{"formula": "trigonal CdHg5Te6", "sg": "P31m, #157", "case": "neutral antisite mercury on the tellurium sublattice (Hg_Te) (site 2 of 3), 36 atoms per supercell", "xc": "DFT-PBEsol", "average outward displacement of the defect's nearest neighbors [Å]": 0.060, "maximum host-atom displacement Δr_max [Å]": 0.283}
{"formula": "orthorhombic LaY3N4", "sg": "Cmmm, #65", "case": "neutral nitrogen vacancy (V_N) (next to 1 La and 5 Y), 32 atoms per supercell", "xc": "DFT-PBEsol", "average outward displacement of the defect's nearest neighbors [Å]": 0.110, "maximum host-atom displacement Δr_max [Å]": 0.128}
{"formula": "vacancy-ordered double perovskite cesium tin(IV) iodide", "case": "neutral tin vacancy (V_Sn), 36 atoms per supercell", "xc": "DFT-PBE", "average outward displacement of the defect's nearest neighbors [Å]": -0.019, "maximum host-atom displacement Δr_max [Å]": 0.115}
{"formula": "cubic Li2Y", "sg": "Fd-3m, #227", "case": "neutral antisite lithium on the yttrium sublattice (Li_Y), 24 atoms per supercell", "xc": "DFT (LDA)", "average outward displacement of the defect's nearest neighbors [Å]": 0.002, "maximum host-atom displacement Δr_max [Å]": 0.086}
{"formula": "trigonal ordered MoS1.5Se0.5", "sg": "P3m1, #156", "case": "neutral selenium vacancy (V_Se), 24 atoms per supercell", "xc": "PBE+D3(BJ)", "average outward displacement of the defect's nearest neighbors [Å]": -0.044, "maximum host-atom displacement Δr_max [Å]": 0.056}
{"formula": "W4MoS5Se5", "sg": "Cm", "case": "neutral Se-on-S antisite (site 4 of 5), 30-atom cell", "xc": "PBE+D3(BJ)", "average outward displacement of the defect's nearest neighbors [Å]": 0.008, "maximum host-atom displacement Δr_max [Å]": 0.049}
{"formula": "trigonal Ga2AlP3", "sg": "P3m1, #156", "case": "neutral aluminum vacancy (V_Al) (site 1 of 2), 36 atoms per supercell", "xc": "DFT-PBE", "average outward displacement of the defect's nearest neighbors [Å]": -0.069, "maximum host-atom displacement Δr_max [Å]": 0.153}
{"formula": "orthorhombic TiVO4", "sg": "Cmmm, #65", "case": "neutral titanium vacancy (Vac_Ti), 24 atoms per supercell", "xc": "DFT-PBEsol", "average outward displacement of the defect's nearest neighbors [Å]": 0.173, "maximum host-atom displacement Δr_max [Å]": 0.231}
{"formula": "trigonal ordered In0.25Ga0.75Se0.5S0.5", "sg": "P3m1, #156", "case": "neutral sulfur vacancy (V_S) (next to 3 Ga), 32 atoms per supercell", "xc": "PBE+D3(BJ)", "average outward displacement of the defect's nearest neighbors [Å]": -0.128, "maximum host-atom displacement Δr_max [Å]": 0.128}
{"formula": "WMoSi4", "sg": "P21/m", "case": "neutral W vacancy, 24-atom cell", "xc": "DFT (r2SCAN)", "average outward displacement of the defect's nearest neighbors [Å]": -0.052, "maximum host-atom displacement Δr_max [Å]": 0.073}
{"formula": "trigonal La2Y2Lu2O9", "sg": "P3m1, #156", "case": "neutral antisite lutetium on the lanthanum sublattice (Lu_La) (site 2 of 2), 45 atoms per supercell", "xc": "DFT-PBE", "average outward displacement of the defect's nearest neighbors [Å]": -0.124, "maximum host-atom displacement Δr_max [Å]": 0.151}
{"formula": "monoclinic ordered W0.75Mo0.25Se1.5Te0.5", "sg": "Pm, #6", "case": "neutral antisite tellurium on the selenium sublattice (Te_Se) (site 4 of 6), 24 atoms per supercell", "xc": "PBE+D3(BJ)", "average outward displacement of the defect's nearest neighbors [Å]": 0.034, "maximum host-atom displacement Δr_max [Å]": 0.035}
{"formula": "tetragonal ordered Ge0.5Si2.5N4", "sg": "I-4, #82", "case": "neutral silicon vacancy (V_Si) (site 2 of 2), 28 atoms per supercell", "xc": "DFT-PBE", "average outward displacement of the defect's nearest neighbors [Å]": 0.125, "maximum host-atom displacement Δr_max [Å]": 0.203}
{"formula": "trigonal ordered W0.5Mo0.5Al5", "sg": "P312, #149", "case": "neutral antisite tungsten on the aluminum sublattice (W_Al) (site 4 of 5), 36 atoms per supercell", "xc": "DFT-PBE", "average outward displacement of the defect's nearest neighbors [Å]": 0.004, "maximum host-atom displacement Δr_max [Å]": 0.047}
{"formula": "rhombohedral Zr6CN3", "sg": "R3, #146", "case": "neutral antisite carbon on the nitrogen sublattice (C_N) (site 3 of 3), 30 atoms per supercell", "xc": "DFT-PBE", "average outward displacement of the defect's nearest neighbors [Å]": 0.015, "maximum host-atom displacement Δr_max [Å]": 0.025}
{"formula": "rhombohedral ScAl", "sg": "R-3m, #166", "case": "neutral antisite scandium on the aluminum sublattice (Sc_Al), +4.5% biaxial strain in the (111) plane, 32-atom supercell", "xc": "DFT-PBEsol", "average outward displacement of the defect's nearest neighbors [Å]": 0.059, "maximum host-atom displacement Δr_max [Å]": 0.124}